Fe3Ni2 intermetallic, film with its surfaces parallel to the (001) planes, ~13 Å slab cut parallel to {100} of the tetragonal parent structure, with Pd occupying the outermost Ni sites
functional: GGA-PBEsol
electron work function: 4.7 eV